Computed values

With r²SCAN+rVV10, we obtain for Ba2Pd2Hg (Immm) a mean atomic volume of 27.0 A^3/atom.
With r²SCAN, we obtain for Sc2RhBi (Fm-3m) a mass density of 8.17 g/cm^3, a cohesive energy E_c of 4.54 eV/atom and a D(E_F) of 0.661 per eV per atom.
With r²SCAN, at 300 K with vibrations, we obtain for K2Sr2ThO5 (C2/m) a vibrationally corrected r²SCAN volume at 300 K of 17.96 A^3/atom.
Calculations on ThMg2 (P63/mmc) with r²SCAN yield a mass density of 5.94 g/cm^3, a decomposition energy ΔE_d (compound minus competing phases) of 8 meV atom⁻¹, a cohesive energy E_c of 3.12 eV/atom and a D(E_F) of 0.87 per eV per atom.